First-principles data

At the DD-r2SCANH level, ZrSnPtS6 [P3m1] (+2.25% shear strain between [1-100] and [0001]) shows a calculated smallest direct gap of 2.041 eV.
According to r²SCAN, Na3Ag2AuF6 [C2/m] (+0.8% biaxial strain in the (001) plane) has an energy relative to the unstrained cell of 0.336 meV/atom and a mean in-plane stress, positive in tension of 0.436 GPa.
At the HSE level, W2Re [Cmmm] shows a density of states within about 0.2 eV of the Fermi level of 0.552 states/eV per atom.
According to r²SCAN, ZnPbAs2 [I-42d] has a volume of 26.7 Å³/atom.
According to LDA, LiScC [F-43m] (-1% uniaxial strain along [111]) has a volume of 11.8 Å³/atom.
According to HSE06+D3(BJ), black P [Cmce, #64] (-1.5% axial strain in the [100] direction) has an energy relative to the unstrained cell of 2.271 meV/atom and a uniaxial stress, positive in tension of -2.779 GPa.
According to GGA-PBEsol, tetragonal SrGa₄ [I4/mmm, #139] has a density of states within about 0.2 eV of the Fermi level of 0.215 states/eV per atom.
At the GGA-PBEsol level, tetragonal ScZrAu₆ [P4/mmm, #123] shows a formation energy of -0.37 eV/atom.
According to HSE, monoclinic ZnAsP [Cm, #8] (at the lattice parameters of HgAsP) has a calculated band gap of 0.52 eV.
According to PBEsol+DMFT, spinel MgV₂O₄ [Fd-3m, #227] (remark: not the ground state) has a largest lasting moment of a d shell in the paramagnet of 1.919 μB and a largest instantaneous moment of a d shell of 2.136 μB.
According to HSE, hexagonal WPtCu [P-6m2, #187] has a volume of 14.0 Å³/atom.
At the GGA-PBEsol level, CsLiSnF6 [P312] shows a shear modulus (Hill average) of 10.53 GPa, a Young's modulus (Hill average) of 27.58 GPa, an elastic constant C11 of 40.43 GPa, an elastic constant C12 of 17.99 GPa and an elastic constant C13 of 15.23 GPa.
According to r2SCAN+SOC, orthorhombic ZrZn₅ [Cmmm, #65] has a formation energy of -0.19 eV/atom.
At the MEAM (force field) level, cubic CoPt₃ [Pm-3m, #221] (+2.4% shear deformation between [110] and [001]) shows a lowest optical phonon at the zone centre (negative if imaginary) of 121.8 cm⁻¹.
According to LDA, Nb6PtSn [Pm-3] has a volume of 17.2 Å³/atom.
At the r²SCAN level, tetragonal Ba₃AlO₄F [I4/mcm, #140] shows a formation energy of -3.27 eV/atom.